With r2SCAN, we obtain for ordered Al₀.₂₅In₀.₇₅N (Imm2) a theoretical smallest direct gap of 0.363 eV.